With DFT (r2SCAN), we obtain for SnO$_{2}$:Mo (P42/mnm, 2.08% of Sn sites, [Mo] = 5.7×10²⁰ cm⁻³) (periodic neutral impurities, r2SCAN lattice of the undoped host) (remark: not checked against measurements; dopant states pin the Fermi level, so the carrier count is an estimate) a difference in Fermi level depth in the conduction band (with SOC minus without, undoped host, rigid bands, equal electron count) of 0.000 eV.
Calculations on SiGe (F-43m) with In on 3.7% of the Ge sites (8.7×10²⁰ cm⁻³) (ordered alloy, periodic array of neutral dopants, at the undoped r2SCAN lattice) with DFT (r2SCAN) (remark: not checked against measurements) yield a SOC-induced change in E$_{VBM}$ − E$_{F}$ (undoped host, rigid-band approximation, same hole concentration) of 0.055 eV.
With DFT (r2SCAN), we obtain for substitutional Si_(1−x)Sb_x (Fd-3m, x = 3.12%, [Sb] = 1.5×10²¹ cm⁻³) (periodic neutral impurities, r2SCAN lattice of the undoped host) (remark: not checked against measurements) a difference in Fermi level depth in the conduction band (with SOC minus without, undoped host, rigid bands, equal electron count) of 0.000 eV.
Calculations on Nb-doped 2H-MoTe$_{2}$ (P63/mmc, 12.5% of Mo sites substituted, 1.6×10²¹ cm⁻³) (bulk layered solid, periodic dopant array in the neutral charge state, lattice constrained to that of the undoped solid (r2SCAN+rVV10)) with r2SCAN on r2SCAN+rVV10 geometries (remark: not checked against measurements) yield a SOC-induced change in E$_{VBM}$ − E$_{F}$ (undoped host, rigid-band approximation, same hole concentration) of -0.008 eV.
Calculations on GaAs (F-43m) with Mg replacing 3.7% of the Ga atoms (8.1×10²⁰ cm⁻³) (periodic neutral impurities, r2SCAN lattice of the undoped host) with DFT (r2SCAN) (remark: not checked against measurements) yield a SOC-induced change in E$_{VBM}$ − E$_{F}$ (undoped host, rigid-band approximation, same hole concentration) of 0.097 eV.
Calculations on SiGe (F-43m) with P on 3.12% of the Ge sites (7.3×10²⁰ cm⁻³) (ordered alloy, periodic array of neutral dopants, at the undoped r2SCAN lattice) with DFT (r2SCAN) (remark: not checked against measurements) yield a difference in Fermi level depth in the conduction band (with SOC minus without, undoped host, rigid bands, equal electron count) of 0.000 eV.
With DFT (r2SCAN), we obtain for 3C-SiC:Te (F-43m, [Te] = 1.5×10²¹ cm⁻³, 3.12% of C sites) (periodic neutral impurities, r2SCAN lattice of the undoped host) (remark: not checked against measurements) a difference in Fermi level depth in the conduction band (with SOC minus without, undoped host, rigid bands, equal electron count) of 0.000 eV.
Calculations on InAs (F-43m) with Zn replacing 1.56% of the In atoms (2.8×10²⁰ cm⁻³) (periodically arranged neutral dopants, cell fixed to the undoped r2SCAN+rVV10 one) with DFT (r2SCAN) (remark: not checked against measurements) yield a SOC-induced change in E$_{VBM}$ − E$_{F}$ (undoped host, rigid-band approximation, same hole concentration) of 0.083 eV.
With DFT (r2SCAN), we obtain for 3C-SiC:Sb (F-43m, [Sb] = 3.0×10²¹ cm⁻³, 6.25% of C sites) (periodic neutral impurities, r2SCAN lattice of the undoped host) (remark: not checked against measurements) a difference in Fermi level depth in the conduction band (with SOC minus without, undoped host, rigid bands, equal electron count) of 0.000 eV.
With DFT (r2SCAN), we obtain for SiGe (F-43m) with Bi on 0.926% of the Si sites (2.2×10²⁰ cm⁻³) (ordered alloy, periodic array of neutral dopants, at the undoped r2SCAN lattice) (remark: not checked against measurements) a difference in Fermi level depth in the conduction band (with SOC minus without, undoped host, rigid bands, equal electron count) of 0.001 eV.
With DFT (r2SCAN), we obtain for substitutional Si_(1−x)In_x (Fd-3m, x = 3.12%, [In] = 1.5×10²¹ cm⁻³) (periodic neutral impurities, r2SCAN lattice of the undoped host) (remark: not checked against measurements) a SOC-induced change in E$_{VBM}$ − E$_{F}$ (undoped host, rigid-band approximation, same hole concentration) of 0.015 eV.
With DFT (r2SCAN), we obtain for Si$_{3}$Ge (P-4m2) doped with 2.5×10²⁰ cm⁻³ phosphorus (0.694% of the Si sites) (ordered alloy, periodic array of neutral dopants, site beside 4 Si, at the undoped r2SCAN lattice, site symmetry -42m) (remark: not checked against measurements; another form is close in energy, and other methods may prefer it) a difference in Fermi level depth in the conduction band (with SOC minus without, undoped host, rigid bands, equal electron count) of 0.000 eV.
Calculations on InAs (F-43m) with Se replacing 3.12% of the As atoms (5.6×10²⁰ cm⁻³) (periodically arranged neutral dopants, cell fixed to the undoped r2SCAN+rVV10 one) with DFT (r2SCAN) (remark: not checked against measurements) yield a difference in Fermi level depth in the conduction band (with SOC minus without, undoped host, rigid bands, equal electron count) of -0.003 eV.
Calculations on substitutional Ge_(1−x)Te_x (Fd-3m, x = 3.12%, [Te] = 1.4×10²¹ cm⁻³) (periodic array of neutral dopants, at the undoped r2SCAN lattice, conduction band edge taken at L) with DFT (r2SCAN) (remark: not checked against measurements) yield a difference in Fermi level depth in the conduction band (with SOC minus without, undoped host, rigid bands, equal electron count) of 0.000 eV.
Calculations on 4H-SiC (space group P6₃mc) in which P replaces 2.78% of the Si atoms (1.3×10²¹ cm⁻³) (periodic array of neutral dopants, site beside 4 C (quasi-cubic), at the undoped r2SCAN lattice, site symmetry 3m) with DFT (r2SCAN) (remark: not checked against measurements; another form is close in energy, and other methods may prefer it) yield a difference in Fermi level depth in the conduction band (with SOC minus without, undoped host, rigid bands, equal electron count) of 0.000 eV.
With DFT (r2SCAN), we obtain for boron-doped silicon (Fd-3m) with a substitutional dopant concentration of 9.2×10²⁰ cm⁻³ (1.85 at.%) (periodic neutral impurities, r2SCAN lattice of the undoped host) (remark: not checked against measurements) a SOC-induced change in E$_{VBM}$ − E$_{F}$ (undoped host, rigid-band approximation, same hole concentration) of 0.015 eV.